Simulation summary

Within r2SCAN on r2SCAN+rVV10 geometries, a surface Zn atom (bonded to 3 O, and to F of the adsorbate; level with the adsorbate-free surface's top heavy atom) beside intact adsorbed MoF6 on bare w-ZnO(10-10) (coverage 0.75 per nm²) (remark: at best metastable, as a reacted form is lower; a bond of the surface opens) is found to have a Zn Bader charge (ground state) of 1.33 e and a QTAIM charge of Zn in the presence of the core hole, including the hole's charge of 1.91 e.